Within DD-RSH-CAM, Sr(Ga) in zinc-blende GaAs (F-43m) is found to have a d_min(Sr–As), q = +1 of 2.88 Å, an off-centre displacement of the Sr atom at charge +1 of 1.25 Å, a d_min(Sr–As), q = 0 of 2.80 Å, an off-centre displacement of the Sr atom at charge 0 of 1.05 Å, a d_min(Sr–As), q = -1 of 2.81 Å and an off-centre displacement of the Sr atom at charge -1 of 0.98 Å.